Calculated properties

formula & space group & functional & result \\
\hline
Heusler Rh$_{2}$MnSn & Fm-3m & BLYP & spin moment per Rh atom 0.00 μB; spin moment per Mn atom 3.79 μB \\
TmFeO3 & Pnma & BLYP & static dielectric constant 67 \\